Relaxed structures from a DFT study of these cases:
- Sc in place of one Si atom in the top plane of the Si-terminated NiSi2(111) surface
- Sc in place of one Si atom 1.4 Å below the Si-terminated NiSi2(111) surface
- Sc in place of one Si atom 3.0 Å below the Si-terminated NiSi2(111) surface
- Sc in place of one Si atom 4.6 Å below the Si-terminated NiSi2(111) surface

They can include metastable forms, forms that only their symmetry keeps from distorting, and reference structures, such as a clean host or a free molecule. Many lattices were held, and may come from another functional. Learned potentials proposed many of the starting structures, and made any amorphous part.

A slab (16 Ni, 1 Sc and 31 Si atoms), relaxed in rev-vdW-DF2 with the first 16 atoms held:
48
Lattice="7.6835 0 0 -3.8417 6.6541 0 0 0 24.5" pbc="T T F"
Si 0 2.218 5.5
Si 3.842 2.218 5.5
Si -1.921 5.545 5.5
Si 1.921 5.545 5.5
Ni 1.921 1.109 6.284
Ni 5.763 1.109 6.284
Ni 0 4.436 6.284
Ni 3.842 4.436 6.284
Si 0 0 7.068
Si 3.842 0 7.068
Si -1.921 3.327 7.068
Si 1.921 3.327 7.068
Si 1.921 1.109 8.637
Si 5.763 1.109 8.637
Si 0 4.436 8.637
Si 3.842 4.436 8.637
Ni 0 0 9.419
Ni -1.916 3.33 9.419
Ni 1.916 3.33 9.419
Ni 0 6.649 9.419
Si 0 2.216 10.23
Si 3.842 2.218 10.207
Si -1.922 5.546 10.229
Si 1.922 5.546 10.23
Si 0 0 11.791
Si -1.914 3.331 11.781
Si 1.915 3.331 11.781
Si 0 6.647 11.78
Ni 3.842 2.218 12.531
Ni 0 2.215 12.585
Ni -1.924 5.547 12.584
Ni 1.924 5.546 12.585
Si 1.928 1.113 13.363
Si 5.756 1.113 13.363
Si 0 4.436 13.361
Si 3.842 4.428 13.363
Si 3.842 2.217 14.912
Si 0.001 2.19 14.979
Si -1.944 5.558 14.979
Si 1.946 5.558 14.98
Ni 0.001 4.436 15.631
Ni 1.955 1.128 15.675
Ni 5.73 1.128 15.675
Ni 3.843 4.397 15.675
Si -1.911 3.332 16.414
Si 1.913 3.332 16.414
Si 0.001 6.643 16.414
Sc 0.001 0 16.855

A slab (16 Ni, 1 Sc and 31 Si atoms), relaxed in rev-vdW-DF2 with the first 16 atoms held:
48
Lattice="7.6835 0 0 -3.8417 6.6541 0 0 0 24.5" pbc="T T F"
Si 0 2.218 5.5
Si 3.842 2.218 5.5
Si -1.921 5.545 5.5
Si 1.921 5.545 5.5
Ni 1.921 1.109 6.284
Ni 5.763 1.109 6.284
Ni 0 4.436 6.284
Ni 3.842 4.436 6.284
Si 0 0 7.068
Si 3.842 0 7.068
Si -1.921 3.327 7.068
Si 1.921 3.327 7.068
Si 1.921 1.109 8.637
Si 5.763 1.109 8.637
Si 0 4.436 8.637
Si 3.842 4.436 8.637
Ni 0.008 0.004 9.407
Ni 3.834 0.004 9.407
Ni 1.921 3.318 9.407
Ni -1.921 3.327 9.455
Si 0.007 2.214 10.245
Si 3.835 2.214 10.246
Si 1.921 5.545 10.192
Si -1.921 5.553 10.245
Si 0.003 0.002 11.778
Si 3.839 0.002 11.778
Si -1.921 3.327 11.829
Si 1.921 3.324 11.779
Ni 1.921 5.546 12.487
Ni 0.006 2.215 12.599
Ni 3.836 2.214 12.599
Ni -1.921 5.552 12.599
Si 1.921 1.109 13.408
Si 5.763 1.107 13.378
Si 0.002 4.437 13.378
Si 3.839 4.437 13.378
Si 0.004 2.215 14.993
Si 3.84 2.215 14.993
Si -1.92 5.547 14.993
Sc 1.921 5.545 15.052
Ni 1.922 1.108 15.772
Ni 5.764 1.2 15.76
Ni -0.078 4.388 15.76
Ni 3.922 4.389 15.759
Si 0.061 0.033 16.447
Si 3.783 0.033 16.449
Si 1.922 3.257 16.447
Si -1.921 3.327 16.556

A slab (16 Ni, 1 Sc and 31 Si atoms), relaxed in rev-vdW-DF2 with the first 16 atoms held:
48
Lattice="7.6835 0 0 -3.8417 6.6541 0 0 0 24.5" pbc="T T F"
Si 0 2.218 5.5
Si 3.842 2.218 5.5
Si -1.921 5.545 5.5
Si 1.921 5.545 5.5
Ni 1.921 1.109 6.284
Ni 5.763 1.109 6.284
Ni 0 4.436 6.284
Ni 3.842 4.436 6.284
Si 0 0 7.068
Si 3.842 0 7.068
Si -1.921 3.327 7.068
Si 1.921 3.327 7.068
Si 1.921 1.109 8.637
Si 5.763 1.109 8.637
Si 0 4.436 8.637
Si 3.842 4.436 8.637
Ni 0 0 9.372
Ni 3.842 0.009 9.434
Ni 1.929 3.322 9.434
Ni 5.754 3.322 9.434
Si 0 2.206 10.236
Si -1.932 5.551 10.236
Si 1.932 5.551 10.236
Si 3.842 2.218 10.265
Si 0 0 11.723
Si 3.842 0.001 11.798
Si 1.922 3.326 11.798
Si 5.762 3.326 11.798
Ni 0 2.133 12.571
Ni 3.842 2.218 12.603
Ni -1.995 5.588 12.571
Ni 1.995 5.588 12.571
Si 1.918 1.107 13.383
Si 5.766 1.107 13.383
Si 3.842 4.439 13.383
Sc 0 4.436 13.483
Si 0 2.17 15.01
Si 3.842 2.218 14.977
Si -1.963 5.569 15.01
Si 1.963 5.569 15.01
Ni 1.926 1.112 15.721
Ni 5.758 1.112 15.721
Ni 3.842 4.43 15.721
Ni 0 4.436 15.899
Si 3.842 0.011 16.441
Si 1.931 3.321 16.44
Si 5.753 3.321 16.441
Si 0 0 16.476

A slab (16 Ni, 1 Sc and 31 Si atoms), relaxed in rev-vdW-DF2 with the first 16 atoms held:
48
Lattice="7.6835 0 0 -3.8417 6.6541 0 0 0 24.5" pbc="T T F"
Si 0 2.218 5.5
Si 3.842 2.218 5.5
Si -1.921 5.545 5.5
Si 1.921 5.545 5.5
Ni 1.921 1.109 6.284
Ni 5.763 1.109 6.284
Ni 0 4.436 6.284
Ni 3.842 4.436 6.284
Si 0 0 7.068
Si 3.842 0 7.068
Si -1.921 3.327 7.068
Si 1.921 3.327 7.068
Si 1.921 1.109 8.637
Si 5.763 1.109 8.637
Si 0 4.436 8.637
Si 3.842 4.436 8.637
Ni 0 0 9.368
Ni -1.92 3.328 9.425
Ni 1.92 3.328 9.425
Ni 0 6.653 9.425
Si 0 2.242 10.246
Si -1.9 5.533 10.246
Si 1.9 5.533 10.246
Si 3.842 2.218 10.26
Sc 0 0 11.848
Si -1.917 3.329 11.814
Si 1.918 3.329 11.814
Si 0 6.65 11.814
Ni 3.842 2.218 12.615
Ni 0 2.317 12.671
Ni -1.835 5.495 12.671
Ni 1.835 5.495 12.671
Si 1.944 1.122 13.416
Si 5.74 1.122 13.416
Si 3.842 4.409 13.416
Si 0 4.436 13.551
Si 0.001 2.246 15.034
Si 3.842 2.218 14.984
Si -1.896 5.531 15.034
Si 1.897 5.531 15.034
Ni 1.934 1.116 15.731
Ni 5.751 1.116 15.731
Ni 3.843 4.422 15.731
Ni 0.001 4.436 15.896
Si 0.001 0 16.431
Si 3.843 0.022 16.491
Si 1.941 3.316 16.491
Si 5.744 3.316 16.491
